ordered Sn₀.₅Ge₀.₂₅Si₀.₂₅ (space group R3m), In_Sn center (next to 1 Si and 3 Sn), 1 in 14 / DFT (PBEsol) (remark: doubtful: it includes the strain energy of another functional's geometry) / substitution energy E_sub 0.19 eV
ordered MgSn₀.₅Si₀.₅N₂ (space group I4̄), Sb_Sn center, 1 in 4 / LAK (remark: doubtful: it includes the strain energy of another functional's geometry) / substitution energy E_sub 2.41 eV